formula & symmetry & system & theory & remark & result & expt. \\
\hline
NbTi$_5$Si$_6$ & Immm, #71 & neutral niobium on the titanium site ($\mathrm{Nb_{Ti}}$) (site 1 of 3), 24 atoms per supercell, pure elements as reference & GGA-PBEsol & - & defect formation energy 0.38 eV & - \\
Zr$_2$Rh$_{25}$ & I4/mmm, #139 & middle pair & TM & - & density of states within about 0.4 eV of the Fermi energy 1.295 states/eV per atom & - \\
Sr$_3$TiCr$_2$O$_9$ & P3m1, #156 & neutral oxygen vacancy ($\mathrm{V_{O}}$) (next to 2 Cr), 45-atom supercell & GGA-PBEsol & - & average outward displacement of the defect's nearest neighbors 0.164 angstrom; maximum host-atom displacement Δr$_{max}$ 0.167 angstrom & - \\
GaS & C2/m, #12 & - & TASK & - & calculated largest energy gap near the Fermi level 3.090 eV; calculated HOMO-LUMO gap 3.090 eV & GaS (phase not stated): band gap 2.5 eV (indirect, bulk) \\
W$_2$GeSi$_3$ & P2$_1$/m, #11 & (010) facet, slab thickness = 9.1 Å & v2-sregTM & - & WF 4.42 eV & - \\
PbCo$_2$F$_6$ & P$\bar{3}$1m, #162 & neutral lead self-interstitial ($\mathrm{Pb_{i}}$), 27-atom supercell & PBEsol+DMFT & - & largest paramagnetic-state d-shell local moment at long times 2.934 μB; maximum short-time (τ = 0) d-shell moment 2.946 μB & - \\
lithium aluminum selenide & I-42d, #122 & - & HSE06 & - & formation energy -1.25 eV/atom & - \\
Pb$_3$SnS$_2$Se$_2$ & P4/mmm, #123 & (110) facet, slab thickness = 6.0 Å & LDA & - & CBM depth below vacuum 3.31 eV & - \\
CuAu-type NbIr & - & yttrium-on-iridium substitution ($\mathrm{Y_{Ir}}$), 1 in every 16 substituted & HSE06 & doubtful: it includes the strain energy of another functional's geometry & energy of substitution 2.49 eV & - \\
EuF3 & Pnma & - & vdW-DF2 & - & net spin moment 1.50 μ_B/atom & - \\
PbSn$_2$SSe$_2$ & I4/mmm, #139 & (110) facet, slab thickness = 14.8 Å & sX-LDA & - & calculated energy band gap 0.24 eV & - \\
Al5As3PSb & Cm & - & PBEsol+D3 & doubtful: it includes the strain energy of another functional's geometry & Al$_5$As$_4$Sb–Al$_5$P$_4$Sb mixing energy (Imm2 endmembers as reference) 1.863 meV/atom & - \\
ReB2-type RuB$_2$ & - & (10$\bar{1}$0) facet, slab thickness = 7.5 Å & GGA-PBEsol & doubtful & density of states within about 0.2 eV of the Fermi energy 0.304 states/eV per atom & - \\
RuTlF6 & R-3 & - & MS0 & - & highest spin magnetic moment among all atomic sites 2.154 μB & - \\
MgZr$_3$ & Pmmn, #59 & neutral magnesium on the zirconium site ($\mathrm{Mg_{Zr}}$) (site 2 of 2), Mg-rich case, periodic cell with 32 atoms & GGA-PBEsol & - & defect formation energy 0.47 eV & - \\
VCr$_3$ & Cmcm, #63 & (001) facet, slab thickness = 8.1 Å & r2SCAN+rVV10 & - & E$_{surf}$ 3.75 J/m2 & - \\